First-principles data

r2SCAN+rVV10 predicts that the PbSnSTe(010) surface (Cm) (slab thickness = 6.4 Å) has a surface energy of 0.5 J/m2. r2SCAN meta-GGA gives the (11-20) surface of LaYSeS (R3m) (8.0 Å film) a surface energy of 1.1 J/m2. r2SCAN meta-GGA predicts that the (101) surface of Ta2Al (I4/mcm) (9.9 Å film) has a surface energy of 2.5 J/m2. r2SCAN+rVV10 predicts that the (101) surface of MoCr4 (I4/m) (10.6 Å film) (remark: doubtful: it includes the strain energy of another functional's geometry) has a surface energy of 3.8 J/m2. MACE-MPA-0 (machine-learned potential) predicts that the EuCdSn(10-10) surface (P6<sub>3</sub>mc) (slab thickness = 8.5 Å) has a surface energy of 0.8 J/m2. r2SCAN meta-GGA predicts that the CoPdP(100) surface (P4/nmm) (slab thickness = 7.1 Å) has a surface energy of 1.8 J/m2. DFT (PBEsol) predicts that the (100) face of Ag2CuSnSe4 (I-4) (11.7-Å-thick slab) has a surface energy of 0.5 J/m2. DFT (PBEsol) predicts that the AgAuAl<sub>2</sub>O<sub>4</sub>(11-20) surface (P-6m2) (slab thickness = 4.3 Å) has a surface energy of 1.5 J/m2. PET-OMat-S (machine-learned potential) gives the Sc<sub>3</sub>Hf<sub>2</sub>ZrN<sub>6</sub>(010) surface (C2/m) (slab thickness = 14.3 Å) a surface energy of 2.6 J/m2. HSE06 hybrid DFT predicts that the NaPSe<sub>3</sub>(010) surface (C2/m) (slab thickness = 11.5 Å) has a surface energy of 0.2 J/m2. LDA+SOC gives the Np<sub>2</sub>Ni<sub>2</sub>In(100) surface (P4/mbm) (slab thickness = 3.5 Å) (remark: not the ground state; doubtful: it includes the strain energy of another functional's geometry) a surface energy of 1.8 J/m2. r2SCAN+rVV10 predicts that the (100) surface of Ba2TaS2Se2 (I4/mmm) (11.9 Å film) has a surface energy of 0.7 J/m2. DFT (PBEsol) gives the In<sub>2</sub>PAs(11-20) surface (P-6m2) (slab thickness = 7.7 Å) a surface energy of 0.5 J/m2. r2SCAN meta-GGA gives the Mg<sub>2</sub>HgZn<sub>2</sub>Te<sub>5</sub>(100) surface (Imm2) (slab thickness = 6.7 Å) a surface energy of 0.3 J/m2. r2SCAN+D3(BJ) gives the (10-11) surface of Y4SeS2 (R-3m) (6.6 Å film) a surface energy of 1.3 J/m2. PET-OMat-S (machine-learned potential) gives the In<sub>3</sub>Ga<sub>2</sub>As<sub>2</sub>Sb<sub>3</sub>(11-20) surface (R3m) (slab thickness = 8.8 Å) a surface energy of 0.4 J/m2.